First-principles data

RS-DDH run on monoclinic MgHgZn2S3Se (Cm, No. 8) finished: calculated Eg^dir = 2.316 eV
HISS run on tetragonal Ni12AlP3 (P4/mmm, No. 123), at 3 GPa finished: calculated energy band gap = 0.00 eV